First-principles data

With MACE-MPA-0 (machine-learned potential), we obtain for NaPd2H in Fd-3m a polycrystalline longitudinal elastic wave velocity vl of 3.908 km/s, a polycrystalline shear wave velocity of 1.726 km/s and a Debye temperature from elastic constants of 228.3 K.
With DFT (PBEsol), we obtain for AuFe2Zn in P4/mmm a polycrystalline longitudinal elastic wave velocity vl of 4.755 km/s, a polycrystalline shear wave velocity of 2.420 km/s and a Debye temperature from elastic constants of 341.6 K.